* F-terminated amorphous SiO2 (4.1 F nm⁻²), reaction F* + HfCl4 → Cl* + HfFCl3, surface cell area 1.45 nm², p = 10 Pa: transition-state theory on ωB97M-V//r2SCAN+rVV10 (remark: r2SCAN+rVV10 missed its lab check on sticking probabilities; an unconfirmed saddle; one patch of a glass that a learned potential made; the slab has a lower form; with estimated vibrations) activation energy for reaction out of the adsorbed state from the Arrhenius equation at 250 °C 0.97 eV, log k (base 10, k in s⁻¹) for the surface reaction from the adsorbed state at 250 °C 2.9, log10(k_rev/s⁻¹) at 250 °C 8.2, base-10 logarithm of the reactive sticking coefficient, 250 °C -8.2